crystal	space group	method	compression modulus [GPa]
tetragonal sodium calcium manganese silicide NaCa3Mn8Si8	P4/mmm	DFT-PBEsol	100
tetragonal Fe7Co3Al10 intermetallic	P4/mmm	DFT-r2SCAN	147
Li2C2O4·8H2O	P-1	r²SCAN+rVV10	30
Ta4As3	I-43d	DFT-r2SCAN	181
tetragonal Nb2Fe intermetallic	P4/mmm	DFT-r2SCAN	166
orthorhombic LaCr2Fe2Al8 intermetallic	Fmmm	DFT-r2SCAN	96
cubic NbVMn4 intermetallic	F-43m	DFT-r2SCAN	98
FeCr3Te6	P-31c	DFT-r2SCAN	45